Formula	Symmetry	Functional	Zr-4d N(EF) per eV per Zr atom	Ni-3d N(EF) per eV per Ni atom	Au-5d N(EF) per eV per Au atom	Zn-3d N(EF) per eV per Zn atom
Zr-Ni-Au-Zn compound Zr3NiAu2Zn3	P-62m, no. 189	r²SCAN	1.41	0.60	0.12	0.016